First-principles data

## Ba2ScSbO6 (Fm-3m)
r2SCAN results
electronic part of the relative permittivity at the r²SCAN level: 4.20

## Sc2SnTe4 (C2/m)
r²SCAN+rVV10 results
mass per unit volume: 5.37 g/cc
energy relative to competing phases: 44 meV atom⁻¹
E_coh per atom: 4.20 eV atom⁻¹